{"compound": "tetragonal Pd2CsP2", "space_group": "I4/mmm, tetragonal", "method": "r2SCAN+rVV10", "net moment [μB per atom]": 0.00}
{"compound": "monoclinic Re2MnO8", "space_group": "C2/m, monoclinic", "method": "r2SCAN+rVV10", "net moment [μB per atom]": 0.00}
{"compound": "monoclinic ZrMgCu2O4", "space_group": "P2/m, monoclinic", "method": "r2SCANh", "net moment [μB per atom]": 0.00}
{"compound": "rhombohedral SnGaCo3S2", "space_group": "R3m, rhombohedral", "method": "DFT-PBE", "net moment [μB per atom]": 0.00}
{"compound": "LiEuAs", "space_group": "Pnma", "method": "DFT-PBE", "net moment [μB per atom]": 2.33}
{"compound": "triclinic V5GaO10", "space_group": "P-1, triclinic", "method": "r2SCAN+U", "net moment [μB per atom]": 0.50}
{"compound": "rhombohedral HfCoCsI7", "space_group": "R3m, rhombohedral", "method": "DFT-PBE", "net moment [μB per atom]": 0.00}
{"compound": "monoclinic ReRhO2Cl4", "space_group": "C2/m, monoclinic", "method": "DFT-PBE", "net moment [μB per atom]": 0.00}